Crystal	System	Method	Remark	Result
bare Ru(0001)	surface Ru atom (bonded to 9 Ru, and to S of the adsorbate; level with the adsorbate-free surface's top heavy atom; one of 3 alike) beside reacted COS (split into CO (on Ru) and S (on Ru)), coverage 0.99 per nm²	r²SCAN ΔSCF on r²SCAN+rVV10 geometries	its lab check passed, but had no case like this; other products may be lower	Ru 3d5/2 XPS peak position on a Fermi-referenced binding-energy scale calibrated with one measured line 279.75 eV; Ru 3d5/2 binding energy shift relative to the substrate peak -0.25 eV; initial-state term of ΔE$_{B}$(Ru 3d5/2) relative to the substrate line -0.19 eV; final-state contribution to the Ru 3d5/2 core-level shift relative to the substrate peak -0.06 eV
bare RuAl(110)	surface Ru atom (bonded to 6 Al and 4 Ru, and to C and O of the adsorbate; 0.1 Å above the adsorbate-free surface's top heavy atom; one of 3 alike) beside intact adsorbed dicobalt hexacarbonyl tert-butylacetylene, coverage 1.00 per nm²	r²SCAN ΔSCF on r²SCAN+rVV10 geometries	its lab check passed, but had no case like this; its calibration, in a metal, may not carry over; at best metastable, as a reacted form is lower	Ru 3d5/2 XPS peak position on a Fermi-referenced binding-energy scale calibrated with one measured line 278.97 eV